## Zn₇Se₄S₂Te (Cm, no. 8)
HSE06 results
distance from zinc to the closest atom in its first coordination shell: 2.346 Å
maximum distance from Zn to its first-shell neighbors: 2.636 Å

## Zn₆S₅Te (Cm, no. 8)
HSE06 results
distance from zinc to the closest atom in its first coordination shell: 2.318 Å
maximum distance from Zn to its first-shell neighbors: 2.596 Å